DFT results

compound & symmetry & method & CBM effective mass [m0] \\
\hline
Rb2SrCdBr6 & P21/c & r2SCAN+rVV10 & 0.47 \\
BaMg$_{2}$Ga$_{2}$N$_{4}$ (barium magnesium gallium nitride) & Cm & r2SCAN meta-GGA & 0.26 \\